Relaxed structures from a DFT study of Ga on Al's site near the interface of amorphous Al2O3 on amorphous InGa3Zn2O8

They can include metastable forms and reference structures, such as a clean host or a free molecule. Learned potentials proposed many of the starting structures, and made any amorphous part.

A periodic cell (Al51Ga31In10O158Zn20, charge +1, net moment 1 μB), relaxed in HSE06:
270
Lattice="11 0 0 0 11 0 0 0 25.3497" pbc="T T T"
Ga 8.374 3.88 0.212
O 7.955 9.467 0.177
O 0.286 9.898 0.272
In 2.48 3.84 0.386
O 5.541 7.024 0.431
Zn 3.592 0.672 0.677
Zn 7.633 0.392 0.759
Ga 9.614 9.089 0.936
Ga 5.469 5.093 0.961
Ga 3.282 7.244 1.018
O 3.625 5.408 1.143
O 8.912 5.446 1.142
O 5.764 3.159 1.209
In 10.925 6.159 1.239
O 1.441 7.702 1.207
O 8.963 2.813 1.607
O 0.335 0.975 1.738
O 2.96 2.287 1.681
Zn 10.914 2.857 1.678
O 3.276 10.119 1.756
Zn 1.429 9.739 1.896
O 6.293 0.354 2.184
O 8.992 10.542 2.159
O 9.83 7.79 2.331
O 0.692 4.471 2.355
Ga 6.029 2.081 2.64
O 5.939 5.539 2.746
Zn 8.247 6.418 2.735
O 3.927 7.77 2.702
O 7.14 8.024 2.845
Ga 10.289 0.385 3.165
Zn 8.665 3.687 3.269
Ga 5.58 7.299 3.376
Ga 2.817 2.021 3.467
Ga 3.845 9.893 3.462
In 7.285 9.989 3.451
O 0.369 9.832 3.599
O 4.642 2.544 3.863
O 7.278 2.455 3.933
Zn 4.758 4.585 3.917
O 0.917 6.726 3.888
Ga 10.685 8.078 3.96
Ga 1.24 4.814 4.082
O 2.868 0.359 4.154
O 9.997 1.831 4.305
O 8.625 5.267 4.281
Zn 2.764 7.137 4.275
O 5.424 9.687 4.359
O 1.757 2.966 4.579
O 3.084 5.231 4.652
O 8.601 10.662 4.937
O 2.969 8.903 4.987
Zn 1.603 10.323 5.131
Ga 8.279 1.51 5.208
O 5.176 7.2 5.178
Ga 5.451 2.456 5.58
O 5.879 4.261 5.612
O 9.981 8.018 5.622
O 0.491 4.696 5.817
Zn 10.66 2.913 5.9
Ga 4.607 8.829 5.978
O 6.608 1.137 6.087
In 7.778 4.983 6.205
Zn 4.771 5.842 6.44
O 8.711 2.855 6.496
In 2.401 3.86 6.534
Zn 10.724 6.343 6.587
O 4.022 2.451 6.747
In 9.092 9.573 6.707
O 0.574 10.292 6.702
O 4.516 10.431 6.969
O 7.068 9.171 7.219
Ga 6.283 10.815 7.379
O 0.934 2.476 7.459
O 9.164 5.716 7.459
O 1.296 7.079 7.475
O 3.57 5.095 7.734
O 6.287 5.992 7.666
Zn 1.473 0.602 7.79
O 4.207 8.038 7.773
Ga 0.836 8.764 7.808
O 8.852 0.261 8.08
Ga 4.426 1.929 8.455
In 8.035 2.214 8.493
O 10.09 8.867 8.487
O 6.112 1.175 8.684
Zn 2.846 6.701 8.698
Ga 3.847 9.785 8.656
In 6.163 7.819 8.781
O 3.143 0.735 8.887
O 2.03 9.526 8.925
Ga 5.467 4.831 8.985
O 7.13 3.987 9.103
Ga 0.367 2.745 9.241
Zn 8.784 5.126 9.238
O 9.643 3.213 9.529
O 5.473 9.71 9.603
O 0.259 0.873 9.702
O 4.484 3.309 9.655
O 1.61 3.966 9.842
Ga 9.597 10.935 9.784
Ga 9.48 7.922 9.937
O 4.862 6.301 9.974
O 7.766 7.318 9.977
Zn 1.935 0.064 10.386
O 10.057 6.244 10.358
Zn 6.287 0.243 10.561
O 8.215 1.004 10.559
O 2.101 6.931 10.628
Ga 3.08 3.364 10.837
O 9.792 9.482 11
In 0.734 5.426 11.169
O 2.987 9.809 11.355
O 2.445 1.774 11.537
In 9.134 2.584 11.671
Zn 7.847 6.308 11.754
Ga 4.452 6.366 11.777
Ga 2.207 8.286 11.909
O 10.976 3.542 11.985
O 5.333 1.022 12.071
O 3.567 4.673 12.051
O 8.223 4.453 12.165
O 6.088 6.905 12.426
Zn 3.698 0.15 12.549
O 10.314 1.104 12.843
Ga 1.096 1.566 12.837
Ga 9.867 9.098 12.855
O 3.503 7.463 12.984
O 8.512 7.843 12.966
O 0.643 8.323 13.004
O 0.623 5.645 13.283
Ga 6.201 1.86 13.418
O 1.991 0.089 13.531
Ga 6.757 8.241 13.55
O 8.044 2.108 13.624
O 6.009 3.667 13.691
Al 0.064 4.054 13.698
Zn 4.136 4.144 13.782
Al 7.838 4.083 13.849
O 6.581 10.033 13.791
O 1.304 2.869 14.085
Al 0.72 7.051 14.282
O 9.737 10.026 14.437
Ga 9.467 0.946 14.59
O 9.563 4.027 14.614
O 7.526 5.599 14.812
Al 3.76 7.492 14.825
O 4.237 5.708 15.032
O 5.54 1.359 15.123
O 5.801 7.614 15.101
O 3.395 9.298 15.086
Al 2.037 10.478 15.155
O 2.115 6.778 15.266
O 10.358 7.281 15.339
Al 6.507 10.845 15.322
O 3.329 3.431 15.509
Al 5.908 5.791 15.636
Al 8.799 6.494 15.751
O 8.099 0.376 15.914
O 10.574 1.903 15.9
Al 1.486 2.516 15.856
Al 2.59 5.126 15.897
Al 9.989 8.996 15.94
O 0.716 9.654 16.044
O 2.329 0.961 16.051
O 0.897 4.28 16.141
O 8.307 8.22 16.095
Al 4.835 2.702 16.169
Al 9.895 3.57 16.405
O 5.871 4.127 16.491
O 5.781 9.812 16.525
Al 6.632 8.218 16.733
Al 4.114 9.364 16.717
O 9.064 5.184 16.949
O 8.178 2.877 16.958
O 4.119 7.657 17.012
O 6.76 6.378 17.182
Al 7.395 4.42 17.365
Al 8.077 1.218 17.475
O 2.727 5.318 17.636
O 2.971 10.198 17.645
O 4.402 1.948 17.662
O 1.641 2.525 17.816
Al 1.213 9.618 17.772
Al 2.777 1.025 17.916
O 10.285 9.11 18.113
O 10.404 3.458 18.228
Al 1.273 4.344 18.23
Al 2.969 6.989 18.162
O 1.502 7.959 18.243
O 6.642 0.64 18.332
O 9.462 0.808 18.496
O 6.933 8.547 18.459
O 0.994 0.189 18.607
Al 0.03 1.8 18.562
O 0.224 5.734 18.602
Al 9.57 5.06 18.949
Al 7.352 6.847 18.924
Al 10.853 7.438 18.953
O 7.598 4.783 19.09
O 9.094 6.867 19.085
Al 5.231 1.574 19.206
Al 9.556 10.237 19.348
Al 6.486 10.088 19.353
O 3.506 0.939 19.666
O 4.858 9.364 19.708
O 3.574 6.823 19.793
O 1.995 4.247 20.041
O 6.02 2.946 20.145
O 6.077 6.462 20.106
O 8.049 10.048 20.228
O 0.576 1.875 20.274
Al 1.089 0.128 20.484
Al 6.262 4.724 20.516
O 5.828 0.49 20.62
O 2.23 9.727 20.625
O 9.867 4.702 20.676
O 0.282 7.496 20.676
Al 5.017 7.838 20.666
Al 3.888 10.497 20.674
Al 3.032 5.497 20.799
O 10.537 10.312 20.777
Al 1.415 3.043 21.214
Al 6.661 1.847 21.466
O 4.478 4.684 21.479
Al 0.148 5.811 21.501
Al 1.823 8.126 21.536
O 6.338 8.535 21.723
O 1.891 6.236 21.914
O 3.698 8.122 21.938
Al 7.693 9.556 21.894
O 8.333 2.354 21.97
O 7.271 4.886 22.049
Al 8.97 4.208 22.138
O 2.781 2.446 22.245
O 1.106 0.373 22.283
O 0.514 3.968 22.379
O 4.01 10.934 22.479
Al 10.72 10.17 22.587
Al 4.216 3.386 22.659
O 9.193 9.057 22.712
O 5.7 2.439 22.842
O 9.92 6.014 22.77
O 7.205 0.095 22.852
Al 2.57 0.822 23.036
O 0.891 8.802 23.042
Al 8.526 1.349 23.446
Al 6.71 5.737 23.49
Al 9.392 7.472 23.508
Al 5.475 10.878 23.512
Al 4.262 8.012 23.557
O 5.112 6.455 23.683
O 10.035 0.485 23.87
O 9.325 3.773 23.932
Al 0.086 3.992 24.046
O 7.734 7.069 23.997
O 5.403 9.236 24.185
O 4.117 3.521 24.419
O 2.155 0.577 24.694
O 2.919 8.012 24.681
Al 5.771 2.6 24.756
O 6.685 4.525 24.823
Al 1.095 8.385 24.788
O 5.155 0.903 24.9
O 7.593 1.923 24.854
O 0.961 5.16 25.015
O 10.335 7.7 24.994
Ga 6.728 8.253 25.022
O 0.558 2.613 25.072
Al 0.441 0.761 25.209

A periodic cell (Al51Ga31In10O158Zn20, charge -1, net moment 1 μB), relaxed in HSE06:
270
Lattice="11 0 0 0 11 0 0 0 25.3497" pbc="T T T"
Ga 8.366 3.95 0.206
O 7.928 9.435 0.178
O 0.294 9.901 0.259
In 2.508 3.88 0.396
Zn 7.604 0.364 0.729
Zn 3.592 0.679 0.668
O 5.533 7.152 0.719
Ga 9.609 9.095 0.92
Ga 5.508 5.19 0.958
Ga 3.424 7.312 0.982
O 3.654 5.439 1.136
O 8.942 5.5 1.126
O 5.766 3.178 1.188
In 10.976 6.188 1.24
O 1.506 7.716 1.173
O 8.966 2.861 1.577
O 0.332 0.99 1.724
O 2.964 2.295 1.664
Zn 10.914 2.874 1.655
O 3.289 10.111 1.726
Zn 1.443 9.694 1.884
O 8.992 10.551 2.137
O 6.291 0.36 2.172
O 0.732 4.475 2.329
O 9.87 7.806 2.318
Ga 6.034 2.098 2.615
O 5.976 5.502 2.779
Zn 8.295 6.421 2.755
O 3.91 7.81 2.753
O 7.215 8.017 3
Ga 10.292 0.387 3.147
Zn 8.694 3.665 3.278
Ga 5.599 7.283 3.3
Ga 3.845 9.871 3.444
Ga 2.82 2.021 3.452
In 7.286 10.011 3.462
O 0.381 9.841 3.587
O 4.645 2.54 3.855
O 7.281 2.452 3.92
Zn 4.765 4.58 3.923
O 0.938 6.731 3.862
Ga 10.706 8.085 3.958
O 2.859 0.351 4.116
Ga 1.254 4.819 4.068
O 9.997 1.861 4.265
O 8.683 5.253 4.283
Zn 2.786 7.14 4.298
O 5.418 9.754 4.37
O 1.757 2.965 4.564
O 3.09 5.224 4.665
O 8.635 10.68 4.928
O 2.964 8.915 5.013
O 5.168 7.216 5.135
Zn 1.607 10.335 5.124
Ga 8.295 1.523 5.201
Ga 5.456 2.453 5.572
O 5.89 4.256 5.62
O 10.027 8.025 5.631
O 0.511 4.711 5.807
Zn 10.683 2.923 5.873
Ga 4.629 8.845 5.954
O 6.629 1.148 6.09
In 7.804 4.986 6.191
Zn 4.81 5.872 6.419
O 8.732 2.868 6.485
In 2.427 3.881 6.524
Zn 10.744 6.344 6.594
O 4.019 2.437 6.739
In 9.113 9.581 6.701
O 0.605 10.297 6.718
O 4.54 10.437 6.979
O 7.088 9.17 7.218
O 0.942 2.498 7.449
Ga 6.312 10.821 7.373
O 9.181 5.727 7.467
O 1.312 7.068 7.508
O 3.631 5.096 7.738
O 6.319 6.003 7.654
Zn 1.5 0.639 7.755
O 4.233 8.037 7.755
Ga 0.86 8.766 7.815
O 8.843 0.267 8.079
Ga 4.427 1.917 8.449
In 8.03 2.229 8.478
O 10.11 8.884 8.502
Ga 3.868 9.773 8.649
O 6.114 1.166 8.692
Zn 2.887 6.713 8.697
In 6.187 7.821 8.771
O 3.138 0.721 8.884
Ga 5.448 4.831 8.949
O 2.064 9.471 8.962
O 7.119 3.995 9.115
Ga 0.362 2.747 9.228
Zn 8.777 5.136 9.236
O 9.639 3.222 9.535
O 5.472 9.689 9.631
O 0.256 0.875 9.707
O 4.483 3.293 9.657
O 1.612 3.96 9.848
Ga 9.593 10.93 9.779
Ga 9.5 7.919 9.939
O 4.864 6.304 9.961
O 7.784 7.308 9.984
Zn 1.919 0.032 10.362
O 10.08 6.245 10.367
Zn 6.293 0.236 10.561
O 8.213 0.995 10.575
O 2.164 6.915 10.677
Ga 3.083 3.352 10.835
O 9.793 9.476 11.017
In 0.754 5.423 11.169
O 2.971 9.822 11.389
O 2.449 1.766 11.552
In 9.127 2.587 11.658
Zn 7.823 6.305 11.747
Ga 4.411 6.381 11.753
Ga 2.205 8.296 11.935
O 10.974 3.536 11.992
O 5.334 1.027 12.078
O 3.56 4.67 12.052
O 8.22 4.456 12.178
O 6.061 6.908 12.418
Zn 3.676 0.188 12.543
Ga 1.084 1.566 12.834
O 10.302 1.109 12.86
Ga 9.852 9.089 12.861
O 3.501 7.47 13.012
O 8.497 7.83 12.989
O 0.635 8.32 13.024
O 0.626 5.639 13.294
Ga 6.199 1.859 13.423
Ga 6.736 8.236 13.544
O 1.977 0.098 13.552
O 8.038 2.113 13.643
O 6.005 3.666 13.71
Al 0.058 4.05 13.697
Zn 4.136 4.153 13.779
O 6.577 10.028 13.8
Al 7.835 4.079 13.855
O 1.295 2.867 14.092
Al 0.718 7.045 14.29
O 9.727 10.021 14.446
Ga 9.46 0.946 14.596
O 9.561 4.031 14.622
O 7.519 5.595 14.818
Al 3.757 7.497 14.844
O 4.23 5.707 15.045
O 5.536 1.356 15.133
O 5.798 7.61 15.11
O 3.392 9.302 15.107
Al 2.037 10.483 15.17
O 2.109 6.778 15.281
O 10.354 7.278 15.347
Al 6.5 10.841 15.328
O 3.326 3.431 15.511
Al 5.902 5.791 15.642
Al 8.793 6.494 15.75
O 8.092 0.373 15.92
O 10.569 1.905 15.912
Al 1.48 2.518 15.859
Al 2.587 5.123 15.898
Al 9.986 8.995 15.944
O 2.327 0.969 16.062
O 0.894 4.282 16.145
O 8.307 8.218 16.11
O 0.709 9.661 16.053
Al 4.829 2.7 16.174
Al 9.883 3.57 16.408
O 5.862 4.127 16.5
O 5.778 9.803 16.528
Al 6.633 8.216 16.747
Al 4.112 9.365 16.742
O 9.052 5.183 16.946
O 8.166 2.873 16.962
O 4.108 7.654 17.011
O 6.751 6.377 17.186
Al 7.388 4.419 17.369
Al 8.058 1.213 17.483
O 2.72 5.316 17.637
O 2.953 10.204 17.644
O 4.4 1.946 17.669
O 1.636 2.534 17.819
Al 1.205 9.625 17.783
Al 2.772 1.031 17.927
O 10.281 9.116 18.117
O 10.394 3.466 18.226
Al 1.256 4.352 18.225
Al 2.955 6.988 18.158
O 1.492 7.961 18.236
O 6.632 0.615 18.333
O 9.458 0.821 18.488
O 6.929 8.537 18.474
O 0.978 0.204 18.602
Al 0.022 1.81 18.556
O 0.204 5.746 18.569
Al 7.342 6.837 18.939
Al 9.56 5.067 18.955
Al 10.842 7.44 18.953
O 7.599 4.786 19.088
O 9.084 6.871 19.091
Al 5.234 1.549 19.212
Al 9.561 10.255 19.345
Al 6.473 10.062 19.401
O 4.812 9.361 19.643
O 3.5 0.928 19.669
O 3.562 6.818 19.783
O 1.948 4.268 20.032
O 6.059 2.912 20.122
O 6.054 6.443 20.095
O 8.066 10.084 20.221
O 0.559 1.891 20.27
Al 1.073 0.149 20.485
Al 6.233 4.7 20.518
O 5.824 0.467 20.622
Al 5.001 7.839 20.636
O 2.184 9.739 20.582
O 9.874 4.707 20.676
O 0.284 7.492 20.669
Al 3.858 10.459 20.673
Al 3.024 5.489 20.785
O 10.53 10.325 20.781
Al 1.398 3.058 21.214
O 4.45 4.593 21.363
Al 6.668 1.825 21.473
Al 0.15 5.82 21.521
Al 1.819 8.146 21.525
O 6.348 8.608 21.584
O 1.906 6.253 21.91
O 3.68 8.23 21.874
Al 7.707 9.581 21.886
O 8.342 2.35 21.967
O 7.27 4.873 22.023
Al 8.958 4.221 22.137
O 2.765 2.458 22.232
O 1.102 0.387 22.278
O 0.515 3.995 22.383
O 3.999 10.955 22.461
Al 4.213 3.391 22.642
Al 10.718 10.175 22.593
O 9.191 9.058 22.711
O 7.198 0.107 22.839
O 5.704 2.458 22.827
O 9.896 6.036 22.76
Al 2.568 0.839 23.031
O 0.901 8.818 23.027
Al 6.647 5.765 23.43
O 5.088 6.412 23.387
Al 8.525 1.361 23.453
Al 9.351 7.475 23.533
Al 4.281 7.92 23.473
Al 5.459 10.838 23.501
O 10.029 0.483 23.864
O 9.322 3.785 23.926
O 7.69 7.076 24.001
Al 0.086 3.986 24.053
O 5.408 9.182 24.113
O 4.102 3.499 24.398
O 2.949 7.996 24.623
O 2.156 0.577 24.685
O 7.58 1.922 24.846
Al 5.761 2.601 24.752
O 6.68 4.584 24.819
Al 1.13 8.383 24.771
O 5.155 0.886 24.878
O 0.966 5.16 25.003
O 10.351 7.708 24.98
O 0.555 2.606 25.055
Ga 6.656 8.206 25.088
Al 0.446 0.761 25.212

A periodic cell (Al52Ga30In10O158Zn20), relaxed in r2SCAN:
270
Lattice="11 0 0 0 11 0 0 0 25.3497" pbc="T T T"
O 7.838 9.367 0.146
O 0.237 9.909 0.24
Ga 8.335 3.926 0.295
In 2.49 3.862 0.49
O 5.471 7.284 0.473
Zn 7.558 0.336 0.692
Zn 3.613 0.609 0.689
Ga 3.447 7.395 0.943
Ga 9.542 9.087 0.929
Ga 5.503 5.28 0.951
O 3.661 5.489 1.044
O 8.982 5.493 1.089
O 5.753 3.22 1.238
O 1.523 7.8 1.203
In 0.049 6.189 1.331
O 8.979 2.823 1.62
O 3.308 9.95 1.591
O 3.027 2.224 1.655
O 0.358 0.925 1.815
Zn 10.907 2.807 1.809
Zn 1.409 9.771 1.917
O 6.238 0.345 2.138
O 8.96 10.568 2.069
O 0.893 4.385 2.263
O 9.848 7.797 2.299
Ga 6.014 2.079 2.629
O 5.99 5.568 2.739
Zn 8.286 6.399 2.723
O 3.948 7.755 2.751
O 7.233 8.019 2.947
Ga 10.221 0.326 3.234
Zn 8.724 3.635 3.336
Ga 5.638 7.323 3.404
Ga 3.842 9.755 3.358
In 7.271 10.02 3.445
Ga 2.835 1.966 3.451
O 0.354 9.797 3.604
O 0.898 6.644 3.71
O 7.275 2.439 3.912
O 4.634 2.517 3.864
Zn 4.806 4.571 3.893
Ga 10.693 8.032 3.95
O 2.84 0.242 3.978
Ga 1.292 4.741 4.052
O 9.989 1.926 4.235
Zn 2.737 7.089 4.246
O 8.697 5.266 4.262
O 5.404 9.66 4.322
O 1.766 2.896 4.567
O 3.106 5.201 4.618
O 8.746 10.695 4.824
O 2.948 8.839 4.987
Zn 1.631 10.299 5.111
Ga 8.294 1.522 5.202
O 5.224 7.18 5.197
Ga 5.469 2.424 5.574
O 5.896 4.235 5.582
O 10.054 7.966 5.633
O 0.519 4.694 5.777
Zn 10.662 2.919 5.889
O 6.628 1.063 6.024
Ga 4.603 8.806 5.959
In 7.812 5.013 6.188
Zn 4.808 5.803 6.417
O 8.705 2.878 6.479
In 2.424 3.845 6.543
Zn 10.766 6.305 6.613
O 4.016 2.388 6.724
In 9.14 9.567 6.663
O 0.621 10.269 6.699
O 4.529 10.41 6.958
O 7.102 9.131 7.165
O 0.922 2.466 7.428
Ga 6.317 10.779 7.364
O 9.205 5.716 7.491
O 1.347 7.025 7.497
O 6.34 5.946 7.642
Zn 1.532 0.626 7.696
O 3.648 5.051 7.748
O 4.235 8.009 7.752
Ga 0.881 8.73 7.796
O 8.834 0.257 8.028
Ga 4.422 1.885 8.441
In 8.019 2.226 8.47
O 10.126 8.872 8.475
O 6.115 1.147 8.659
Zn 2.929 6.69 8.672
In 6.211 7.788 8.74
Ga 3.867 9.745 8.65
O 3.125 0.688 8.878
Ga 5.476 4.79 8.964
O 2.067 9.405 8.988
Ga 0.362 2.714 9.216
O 7.142 3.982 9.216
Zn 8.793 5.128 9.26
O 9.644 3.214 9.521
O 5.495 9.67 9.605
O 0.239 0.852 9.716
O 4.511 3.249 9.668
Ga 9.577 10.902 9.733
O 1.637 3.927 9.8
O 4.886 6.284 9.927
Ga 9.527 7.874 9.895
O 7.81 7.247 9.966
O 10.159 6.227 10.341
Zn 1.879 10.986 10.332
Zn 6.287 0.22 10.539
O 8.191 0.97 10.547
O 2.306 6.898 10.711
Ga 3.091 3.312 10.813
O 9.78 9.447 10.972
In 0.832 5.396 11.14
O 2.994 9.842 11.378
O 2.439 1.748 11.555
In 9.089 2.595 11.606
Zn 7.732 6.284 11.712
Ga 4.287 6.413 11.678
Ga 2.19 8.339 11.927
O 5.307 1.041 12.041
O 10.975 3.505 11.962
O 3.487 4.669 12.028
O 8.217 4.475 12.193
O 5.973 6.905 12.388
Zn 3.63 0.243 12.525
O 10.242 1.122 12.844
Ga 1.027 1.572 12.783
Ga 9.802 9.06 12.786
O 3.443 7.484 13.037
O 8.442 7.806 12.982
O 0.609 8.313 12.998
O 0.672 5.598 13.284
Ga 6.164 1.876 13.384
O 1.902 0.085 13.532
Ga 6.668 8.236 13.486
O 8.002 2.135 13.664
O 5.967 3.682 13.728
Al 0.02 4.035 13.657
Zn 4.106 4.182 13.734
O 6.545 10.026 13.781
Al 7.806 4.084 13.858
O 1.218 2.83 14.106
Al 0.732 7.022 14.242
O 9.697 10.026 14.361
Ga 9.415 0.959 14.563
O 9.544 4.052 14.638
O 7.488 5.593 14.842
Al 3.719 7.497 14.827
O 4.196 5.711 15.049
O 5.513 1.365 15.109
O 5.773 7.622 15.107
O 3.31 9.293 15.129
Al 1.952 10.473 15.146
O 2.073 6.784 15.323
O 10.337 7.259 15.264
Al 6.468 10.853 15.299
O 3.289 3.419 15.483
Al 5.869 5.811 15.649
Al 8.794 6.482 15.717
Al 9.956 8.975 15.774
O 8.072 0.363 15.913
Al 1.451 2.495 15.853
Al 2.56 5.103 15.875
O 10.521 1.888 15.973
O 2.288 0.933 16.075
Al 4.823 2.724 16.124
O 8.323 8.215 16.132
O 0.628 9.657 16.107
O 0.86 4.268 16.172
Al 9.857 3.582 16.412
O 5.832 4.155 16.518
O 5.743 9.823 16.519
Al 6.615 8.234 16.725
Al 4.07 9.382 16.725
O 8.132 2.889 17.014
O 9.024 5.213 16.979
O 4.116 7.675 17.054
O 6.709 6.412 17.226
Al 7.353 4.454 17.387
Al 8.062 1.203 17.474
O 4.422 1.966 17.631
O 2.703 5.271 17.627
O 2.97 10.207 17.724
O 1.621 2.529 17.825
Al 1.175 9.628 17.84
Al 2.783 1.048 17.918
Al 2.939 6.943 18.115
O 10.369 3.481 18.237
Al 1.191 4.344 18.17
O 6.639 0.596 18.347
O 1.55 7.979 18.333
O 10.37 9.095 18.379
Al 10.982 1.801 18.527
O 0.194 5.786 18.517
O 6.925 8.589 18.458
O 0.973 0.227 18.635
O 9.407 0.773 18.557
Al 9.569 5.118 18.959
Al 7.353 6.903 18.976
O 7.552 4.892 19.114
Al 10.901 7.439 19.056
Al 5.279 1.612 19.176
O 9.104 6.918 19.215
Al 6.471 10.082 19.38
Al 9.512 10.214 19.45
O 3.561 1.021 19.65
O 3.581 6.647 19.733
O 4.896 9.31 19.904
O 6.215 2.897 20.08
O 1.796 4.264 20.058
O 0.458 1.912 20.268
O 6.135 6.611 20.296
O 7.992 9.927 20.336
Al 1.003 0.216 20.507
Al 6.296 4.715 20.522
O 5.828 0.471 20.634
Al 4.75 7.708 20.628
O 2.234 9.902 20.602
O 9.929 4.759 20.668
Al 3.056 5.291 20.703
Al 3.937 10.623 20.692
O 0.571 7.316 20.789
O 10.498 10.32 20.886
O 4.519 4.434 21.207
Al 1.308 3.022 21.256
Al 6.804 1.825 21.441
Al 1.766 8.466 21.528
Al 0.258 5.693 21.638
O 8.434 2.466 21.915
O 3.492 8.031 21.881
O 7.297 4.862 22.044
Al 9.022 4.259 22.129
Al 7.807 9.774 22.077
O 2.726 2.492 22.232
O 2.208 5.808 22.208
O 1.06 0.486 22.298
O 6.25 8.892 22.289
O 0.385 3.916 22.439
O 3.962 0.022 22.465
Al 4.231 3.347 22.619
Al 10.697 10.29 22.724
O 7.335 0.356 22.765
O 5.661 2.271 22.781
O 9.91 5.997 22.807
O 9.219 9.083 22.832
Al 2.533 0.881 23.077
O 0.902 8.926 23.053
O 4.956 6.118 23.219
Al 3.402 6.813 23.172
Al 5.521 0.215 23.324
Al 6.595 5.719 23.43
Al 8.668 1.706 23.54
Al 9.313 7.437 23.583
O 5.805 9.344 23.645
O 10.029 0.596 23.928
O 7.592 7.096 23.941
O 9.299 3.63 23.963
Al 0.068 3.943 24.155
O 4.113 3.446 24.381
O 2.777 7.714 24.51
O 2.142 0.558 24.717
O 6.667 4.604 24.841
Al 1.069 8.386 24.816
O 5.183 0.857 24.912
O 7.531 1.992 24.89
Al 5.726 2.618 24.863
Al 6.621 8.242 24.924
O 0.963 5.179 24.992
O 10.336 7.683 24.989
O 0.576 2.597 25.153
Al 0.449 0.765 25.31
